Calculated properties

r2SCAN+rVV10 with HSE06 band edges gives Fm-3m CaO(100) on Cmce Bi2TeO6(010) a valence band offset Ev(CaO) − Ev(Bi2TeO6) of -0.0519 eV and a conduction band offset Ec(CaO) − Ec(Bi2TeO6) of 2.29 eV. r2SCAN+rVV10 with HSE06 band edges gives Cmc21 Sr2Nb2O7(010) on Fd-3m Si(100), fit 4 a valence band offset Ev(Sr2Nb2O7) − Ev(Si) of -3.51 eV and a conduction band offset Ec(Sr2Nb2O7) − Ec(Si) of -0.571 eV. r2SCAN+rVV10 with HSE06 band edges gives a Si(110) (Fd-3m)/CaF2(110) (Fm-3m) junction, coincidence cell 2 a valence band offset Ev(Si) − Ev(CaF2) of 6.79 eV and a conduction band offset Ec(Si) − Ec(CaF2) of -1.59 eV. Experiment gives the interface of Si with CaF2 a conduction band offset of 2.3 eV (CaF2's edge is the higher, film, (111) face, XPS). r2SCAN+rVV10 with HSE06 band edges predicts that a MgRh2O4(110) (Fd-3m)/ZnTe(110) (F-43m) junction has a valence band offset Ev(MgRh2O4) − Ev(ZnTe) of -0.752 eV and a conduction band offset Ec(MgRh2O4) − Ec(ZnTe) of 0.331 eV. r2SCAN+rVV10 with HSE06 band edges predicts that an AgAuF4(100) (I4/mcm)/SnO(001) (P4/nmm) junction has a valence band offset Ev(AgAuF4) − Ev(SnO) of -1.19 eV and a conduction band offset Ec(AgAuF4) − Ec(SnO) of 0.867 eV. r2SCAN+rVV10 with HSE06 band edges predicts that R-3m RbLaS2(0001) on I-42d CuPN2(110), fit 4 has a valence band offset Ev(RbLaS2) − Ev(CuPN2) of 0.973 eV and a conduction band offset Ec(RbLaS2) − Ec(CuPN2) of 1.11 eV. r2SCAN+rVV10 with HSE06 band edges predicts that a RbNdS2(10-11) (R-3m)/Ga2Te5(101) (I4/m) junction (remark: 4f levels left out) has a valence band offset Ev(RbNdS2) − Ev(Ga2Te5) of -0.788 eV and a conduction band offset Ec(RbNdS2) − Ec(Ga2Te5) of 0.792 eV. r2SCAN+rVV10 with HSE06 band edges predicts that a Mg2GeO4(111) (Fd-3m)/Ba4Ta2O9(0001) (P63/m) junction has a valence band offset Ev(Mg2GeO4) − Ev(Ba4Ta2O9) of 0.369 eV and a conduction band offset Ec(Mg2GeO4) − Ec(Ba4Ta2O9) of 0.0181 eV.